According to DFT-r2SCAN, the (001) NiBiSe surface (space group P2_13) (9.2 Å thick film) has a DOS near EF (about ±0.2 eV) of 0.513 states/eV per atom.